{"formula": "O vacancy decorated with 2 H atoms near the amorphous HfO₂/amorphous SiO₂ interface", "case": "5.5 Å into the amorphous HfO2 from interface 1", "xc": "DFT-HSE06", "remark": "one site in one model; shallow levels aren't counted; the passivant doesn't stay bonded at the defect", "most stable defect charge state with the Fermi energy at the amorphous HfO₂ valence-band edge [e]": 4, "stable charge state at the CBM of amorphous HfO₂ [e]": 0.00}